DFT results

At the r2SCAN+rVV10 level, Pmn21-HfO₂ (polar orthorhombic) as a freestanding (011) slab 3 cation layers thick (Miller indices based on a 3.4 × 5.1 × 3.8 Å unit cell, unpassivated, surfaces named according to the polarization before relaxation) (remark: not checked against measurements; the film left that phase as it relaxed, and what it became depends on the search; the k-mesh can miss a band edge) shows an ionisation energy (polarization's positive face) of 6.83 eV, an ionisation energy (polarization's negative face) of 6.83 eV, an electron affinity (polarization's positive face) of 2.34 eV, an electron affinity (polarization's negative face) of 2.34 eV and a calculated band gap (counting any surface states) of 4.49 eV.
At the r2SCAN+rVV10 level, a free-standing (110) film of 8 cation layers cut from polar orthorhombic (Pca21) ZrO2 (polar axis c, at +3% biaxial strain, bare) (remark: the same calculation in HSE06 missed its lab check; the k-mesh can miss a band edge) shows an ionisation energy (from the bulk band edge, mean of both faces) of 6.13 eV.
At the r2SCAN+rVV10 level, an unsupported (100) nanosheet comprising 6 cationic layers of orthorhombic Pbcn-Hf₀.₅Zr₀.₅O₂ (pristine surface, alternating planes of hafnium and zirconium, indexed using lattice parameters 4.9, 5.7 and 5.2 Å) (remark: the same calculation in HSE06 missed its lab check; the k-mesh can miss a band edge) shows an ionisation energy (from the bulk band edge, mean of both faces) of 7.93 eV.